First-principles data

tetragonal La2Pd3CuAl4 (P-4m2), Li replacing Pd (4-fold site), 1 out of 12
functional: r2SCAN+rVV10
density of electronic states g(E) within roughly 0.4 eV on either side of the Fermi level: 0.676 states/eV per atom

orthorhombic LaPd (Pnma)
functional: PBEsol
density of electronic states g(E) within roughly 0.4 eV on either side of the Fermi level: 0.750 states/eV per atom

trigonal TaSn2S2Se4 (P3m1), N replacing S (next to 3 Ta), 1 out of 8
functional: rVV10
density of electronic states g(E) within roughly 0.4 eV on either side of the Fermi level: 0.313 states/eV per atom

rhombohedral Zr3NO (R-3)
functional: HSEsol
density of electronic states g(E) within roughly 0.4 eV on either side of the Fermi level: 0.341 states/eV per atom